Computed values

DFT (LDA) gives a neutral missing Ir atom (V<sub>Ir</sub>) (site 1 of 2) in orthorhombic Mg<sub>2</sub>Ir<sub>3</sub>Zn<sub>3</sub> (Amm2, orthorhombic) (supercell size: 24 atoms) a density of states within about 0.4 eV of the Fermi level of 0.439 states/eV per atom. DFT-PBEsol gives rhombohedral Hf<sub>4</sub>Ti<sub>4</sub>C<sub>5</sub> (R3m, rhombohedral) a density of states within about 0.4 eV of the Fermi level of 0.468 states/eV per atom. MS-PBEl predicts that Cu5Si2S7 (P1) has a density of states within about 0.4 eV of the Fermi level of 0.436 states/eV per atom. PBEsol+SOC predicts that a slab model of the (001) surface of HfAg (approximately 13 Å thick, with Ta on the outermost Hf sites) has a density of states within about 0.2 eV of the Fermi level of 0.942 states/eV per atom. r²SCAN+D3(BJ) gives a neutral missing Bi atom (V<sub>Bi</sub>) (next to 8 Bi, 2 Ca and 2 La) in tetragonal CaLaBi<sub>6</sub> (P4/mmm, tetragonal) (relative to the pure elements, supercell of 32 atoms) (remark: doubtful) a defect formation energy of 0.37 eV. DFT (r2SCAN) gives SrCa2In2As4 (C2/m) a mean electron mass of 0.32 electron masses. DFT-PBEsol gives hexagonal Y<sub>3</sub>FeAl<sub>3</sub>Sn<sub>2</sub> (P-62m, hexagonal) (remark: without LO-TO splitting) a top optical phonon of 348 cm⁻¹. DFT-PBEsol gives a neutral Si-on-B antisite (9-fold site) in Fe6B2Si (Immm) (36-atom cell, from the pure elements) a defect formation energy of 1.44 eV. HISS gives orthorhombic Ti<sub>3</sub>V<sub>2</sub>Mo (Cmmm, orthorhombic) (remark: not the ground state; doubtful) a volume of 15.3 Å³ per atom. MS1 gives monoclinic Fe<sub>3</sub>Si<sub>4</sub>(010) surface (C2/m, monoclinic) (5.4 Å thick film) (remark: doubtful: it includes the strain energy of another functional's geometry) a surface energy of 1.90 J/m². DFT (r2SCAN) predicts that a neutral missing Al atom (V<sub>Al</sub>) in hexagonal YScPt<sub>4</sub>Al<sub>2</sub> (P-6m2, hexagonal) (supercell size: 32 atoms) has a mean outward shift of the defect site's first shell of neighbours of 0.004 Å and a largest shift of a host atom of 0.100 Å. DFT-PBEsol predicts that rhombohedral K<sub>2</sub>Na<sub>2</sub>HgAs<sub>2</sub> (R-3m, rhombohedral) has a mean electron mass of 0.23 electron masses. DFT (r2SCAN) predicts that trigonal Co<sub>9</sub>B<sub>2</sub>CSn<sub>3</sub> (P-3m1, trigonal) (remark: doubtful: a missing or small moment may come from starting with too little spin, or none) has an energy of formation of 0.06 eV per atom. r²SCAN+rVV10 gives Al at the Se position (Al<sub>Se</sub>) (site 2 of 2) in gamma-InSe (R3m, rhombohedral) (site fraction 1/14) (remark: doubtful) a substitution energy of 3.58 eV. rev-vdW-DF2 predicts that a neutral Pt-on-Ba antisite (Pt<sub>Ba</sub>) in monoclinic Ba<sub>2</sub>CaPt<sub>7</sub>B<sub>2</sub> (C2/m, monoclinic) (supercell size: 36 atoms) has a density of states within about 0.4 eV of the Fermi level of 0.337 states/eV per atom. DFT (LDA) gives tetragonal Pu<sub>2</sub>Pd<sub>2</sub>In(100) surface (P4/mbm, tetragonal) (11.1 Å thick film) (remark: not the ground state) a work function of 3.39 eV. r²SCAN+D3(BJ)-ATM gives cubic RhBiSe (P2<sub>1</sub>3, cubic) a calculated band gap of 0.45 eV. r²SCAN+SOC gives Hf at the Zr position (Hf<sub>Zr</sub>) in trigonal Zr<sub>6</sub>C<sub>2</sub>N (P-31m, trigonal) (site fraction 1/18) (remark: doubtful: it includes the strain energy of another functional's geometry) a substitution energy of -0.07 eV. DFT-PBEsol gives a neutral Ge vacancy (next to 2 Co and 2 Ru) in La2Co3RuGe4 (P-4m2) (30-atom cell) (remark: doubtful) a net spin moment of the cell of 2.347 μB. DFT (LDA) predicts that tetragonal TiCo<sub>3</sub>Al<sub>2</sub>(110) surface (P4/mmm, tetragonal) (8.2 Å thick film) (remark: doubtful: it includes the strain energy of another functional's geometry) has a surface energy of 2.40 J/m². DFT (r2SCAN) gives a neutral missing Sc atom (V<sub>Sc</sub>) (next to 8 Mg and 4 Sc) in tetragonal Mg<sub>3</sub>Sc<sub>4</sub>Hf (P4/mmm, tetragonal) (supercell size: 32 atoms) a mean outward shift of the defect site's first shell of neighbours of -0.043 Å and a largest shift of a host atom of 0.075 Å. SOGGA gives trigonal Ba<sub>2</sub>NiF<sub>6</sub>(10-10) surface (P-3m1, trigonal) (9.9 Å thick film) an ionization potential of 3.57 eV. HSEsol gives monoclinic CsRb<sub>2</sub>LaF<sub>6</sub>(010) surface (C2/m, monoclinic) (14.0 Å thick film) an electron affinity of 1.31 eV. DFT-PBEsol predicts that Au substituting for Pt (12-fold site) in CrPt5As (P4/mmm) (1 in 20) has a density of states within about 0.4 eV of the Fermi level of 0.746 states/eV per atom, a spin polarisation near the Fermi level of 66.94 %, a net spin moment of the cell of 13.48 μB and a largest spin moment on one atom of 3.037 μB.